Simulation summary

DFT (LDA) gives HfIrRuTl (No. 216) (keeping the HfRuIrAl lattice) a near-Fermi-level density of states (DOS, window half-width ≈ 0.2 eV) of 0.123 states/eV per atom.

hybrid DFT (HSE06) predicts that Au₃Pt (No. 187) has a near-Fermi-level density of states (DOS, window half-width ≈ 0.2 eV) of 0.306 states/eV per atom and an average Fermi velocity of 10.80 10⁵ m/s.

hybrid DFT (HSE06) gives AlHfTi₆ (No. 187) (under biaxial strain of +1% in the (0001) plane, other dimensions fixed) a near-Fermi-level density of states (DOS, window half-width ≈ 0.2 eV) of 0.583 states/eV per atom, an E_strained − E_unstrained of 3.159 meV per atom and a direction-averaged in-plane stress σip (positive for tension) of 2.791 GPa.

WC gives RuRh2Pt (I-4m2) a near-Fermi-level density of states (DOS, window half-width ≈ 0.2 eV) of 1.213 states/eV per atom and an average Fermi velocity of 4.391 10⁵ m/s.

DFT (LDA) gives Ti4Zn (I4/mmm) (+2.4% biaxial strain in the (100) plane, other dimensions held) a near-Fermi-level density of states (DOS, window half-width ≈ 0.2 eV) of 1.402 states/eV per atom.

WC gives CoNiSc₂Zn₂Zr₂ (No. 107) (pressure: 8 GPa) (remark: doubtful: the average over energy may be far from the value at the Fermi level itself, and can even change the other way) a near-Fermi-level density of states (DOS, window half-width ≈ 0.2 eV) of 0.812 states/eV per atom.

r2SCAN+D3(BJ)-ATM gives CdPd₂Ti (No. 123) (keeping the TiPd₂In lattice) a near-Fermi-level density of states (DOS, window half-width ≈ 0.2 eV) of 0.856 states/eV per atom and an average Fermi velocity of 3.168 10⁵ m/s.

hybrid DFT (HSE06) predicts that BaNiPt₂ (No. 166) (keeping the BaIr₂Ni lattice) has a near-Fermi-level density of states (DOS, window half-width ≈ 0.2 eV) of 0.533 states/eV per atom and an average Fermi velocity of 6.311 10⁵ m/s.

DFT (LDA) predicts that AsGa₅N₄ (No. 160) has a near-Fermi-level density of states (DOS, window half-width ≈ 0.2 eV) of 0.134 states/eV per atom.

DFT (r2SCAN) gives AgRu7 (P4/mmm) (on the lattice of AgCu7) a near-Fermi-level density of states (DOS, window half-width ≈ 0.2 eV) of 0.811 states/eV per atom.

optB88-vdW gives Ti3In (P4/mmm) a near-Fermi-level density of states (DOS, window half-width ≈ 0.2 eV) of 1.760 states/eV per atom and an average Fermi velocity of 1.869 10⁵ m/s.

MS-B86bl gives Rh2AuGe (P4/mmm) a near-Fermi-level density of states (DOS, window half-width ≈ 0.2 eV) of 0.708 states/eV per atom and an average Fermi velocity of 3.024 10⁵ m/s.